Calculated properties

## aqueous [B(C2H3O2)(OH)3]⁻, tetrahedral, singlet, ligand bound by 1 carboxyl O; ligand, in any protonation state: acetate
B3LYP-D4/C-PCM with no outer waters results
bond length from B to the ligand's carboxyl O: 1.585 Å
shortest bond length from B to hydroxide: 1.443 Å
longest bond length from B to hydroxide: 1.458 Å